Computed values

| Formula | System | Theory | Remark | Result |
|---|---|---|---|---|
| amorphous Ga-Zn oxide (Ga:Zn = 1:2) | O atom (bonded to 1 Ga and 2 Zn; to 1 Ga and 3 Zn without the defect; 2.91 Å from the defect) at an O vacancy holding one H (charge -1; as H on metal; the missing O was bonded to 2 Ga and 1 Zn; nearest metals Zn at 1.8 Å, Ga at 1.9 Å, Ga at 2.1 Å, Zn at 2.7 Å and Ga at 3.4 Å) | LAK on r²SCAN geometries | such values missed their lab check; a learned potential made the glass; metals trap two of the electrons, and in HSE06 such forms are almost never as stable as charge +1; the sign means little, as η is near 1 | ¹⁷O quadrupolar coupling constant C_Q -3.18 MHz |
| non-crystalline Ga-Zn oxide of metal composition Ga:Zn = 2:1 | O atom (bonded to 3 Ga and 1 Zn; 3.16 Å from the defect) at an O vacancy (charge 0; the missing O was bonded to 3 Ga; nearest metals Ga at 1.3 Å, Ga at 1.8 Å, Ga at 2.9 Å, Zn at 3.4 Å and Ga at 3.5 Å) | HSE06 on r²SCAN geometries | such values missed their lab check; a learned potential made the glass; includes a lasting rearrangement of the glass; the sign means little, as η is near 1 | ¹⁷O quadrupolar coupling constant C_Q -2.70 MHz |
| non-crystalline In-Zn oxide of metal composition In:Zn = 2:1 | O atom (bonded to 3 In and 1 Zn; 2.86 Å from the defect) at an O vacancy (charge +2; the missing O was bonded to 2 In and 1 Zn; nearest metals Zn at 1.5 Å, In at 2.1 Å, Zn at 2.7 Å, In at 2.9 Å and Zn at 3.1 Å) | DFT (r2SCAN) | such values missed their lab check; a learned potential made the glass | ¹⁷O quadrupolar coupling constant C_Q 1.64 MHz; asymmetry parameter of the nuclear quadrupole interaction 0.43 |
| In-Ga-Zn oxide (amorphous, 2:1:3 metal atomic ratio) | O atom (bonded to 1 In, 1 Ga and 2 Zn at 1.81 to 2.31 Å), defect-free, melt-quenched sample 7 | LAK on r²SCAN geometries | such values missed their lab check; a learned potential made the glass | ¹⁷O quadrupolar coupling constant C_Q 3.10 MHz |
| In-Ga-Zn oxide (amorphous, 4:1:1 metal atomic ratio) | O atom (bonded to 1 In and 2 Ga; 2.21 Å from the defect) at interstitial H (charge +1; as a hydroxyl; nearest metals Zn at 2.4 Å, Zn at 2.5 Å, In at 2.6 Å, Ga at 2.6 Å and Ga at 2.8 Å) | HSE06 on r²SCAN geometries | such values missed their lab check; a learned potential made the glass | ¹⁷O quadrupolar coupling constant C_Q 5.64 MHz |
| In-Ga-Zn oxide (amorphous, 1:1:2 metal atomic ratio) | O atom (neighbours Ga at 1.85 Å (which has 4 O), Zn at 1.92 Å (5 O), In at 2.04 Å (5 O); 3.28 Å from the defect) at an O vacancy (charge 0; the missing O was bonded to 1 In, 1 Ga and 2 Zn; nearest metals Ga at 1.6 Å, In at 1.6 Å, Zn at 2.7 Å, Zn at 2.9 Å and Ga at 3.1 Å) | HSE06 on r²SCAN geometries | such values missed their lab check; a learned potential made the glass | ¹⁷O quadrupolar coupling constant C_Q 5.72 MHz; asymmetry parameter of the nuclear quadrupole interaction 0.19 |
| non-crystalline Ga-Zn oxide of metal composition Ga:Zn = 1:5 | O atom (bonded to 1 Ga and 2 Zn; 3.78 Å from the defect) at an O vacancy with one H 2.5 Å away (charge -1; as H on metal; the missing O was bonded to 1 Ga and 3 Zn; the metals nearest to the vacant site are Ga at 1.6 Å, Zn at 1.6 Å, Zn at 1.7 Å, Zn at 2.5 Å and Ga at 3.2 Å) | LAK on r²SCAN geometries | such values missed their lab check; a learned potential made the glass; metals trap two of the electrons, and in HSE06 such forms are almost never as stable as charge +1 | ¹⁷O quadrupolar coupling constant C_Q 4.85 MHz |
| non-crystalline In-Zn oxide of metal composition In:Zn = 1:5 | O atom (bonded to 2 In and 2 Zn; 3.89 Å from the defect) at interstitial H (charge -1; as a hydroxyl; nearest metals Zn at 2.4 Å, Zn at 2.4 Å, In at 2.6 Å, Zn at 2.7 Å and In at 2.9 Å) | DFT (r2SCAN) | such values missed their lab check; a learned potential made the glass; it may ionize in a larger cell; metals trap two of the electrons, and in HSE06 such forms are almost never as stable as charge +1 | ¹⁷O quadrupolar coupling constant C_Q 4.79 MHz; asymmetry parameter of the nuclear quadrupole interaction 0.54 |
| In-Ga-Zn oxide (amorphous, 1:2:1 metal atomic ratio) | O atom (bonded to 1 In and 2 Ga; 3.76 Å from the defect) at interstitial H (charge +1; as a hydroxyl; nearest metals Ga at 2.5 Å, In at 2.7 Å, In at 3.0 Å, Zn at 3.0 Å and Ga at 3.1 Å) | DFT (r2SCAN) | such values missed their lab check; a learned potential made the glass | ¹⁷O quadrupolar coupling constant C_Q 5.24 MHz; asymmetry parameter of the nuclear quadrupole interaction 0.86 |
| In-Ga-Zn oxide (amorphous, 10:1:1 metal atomic ratio) | O atom (bonded to 3 In; 3.87 Å from the defect) at interstitial H (charge +1; as a hydroxyl; nearest metals In at 2.7 Å, In at 2.7 Å, In at 2.9 Å, Zn at 3.1 Å and In at 3.1 Å) | LAK on r²SCAN geometries | such values missed their lab check; a learned potential made the glass | ¹⁷O quadrupolar coupling constant C_Q 4.69 MHz |
| non-crystalline In-Ga oxide of metal composition In:Ga = 1:5 | O atom (bonded to 3 Ga; 2.86 Å from the defect) at an O vacancy (charge 0; the missing O was bonded to 1 In and 2 Ga; nearest metals Ga at 1.5 Å, Ga at 1.7 Å, In at 2.2 Å, Ga at 3.5 Å and Ga at 3.6 Å) | LAK on r²SCAN geometries | such values missed their lab check; a learned potential made the glass | ¹⁷O quadrupolar coupling constant C_Q 6.44 MHz |
| In-Ga-Zn oxide (amorphous, 3:2:1 metal atomic ratio) | O atom (bonded to 2 In, 1 Ga and 1 Zn at 1.89 to 2.31 Å), defect-free, melt-quenched sample 7 | r²SCAN with semicore states | such values missed their lab check; a learned potential made the glass | ¹⁷O quadrupolar coupling constant C_Q 2.26 MHz |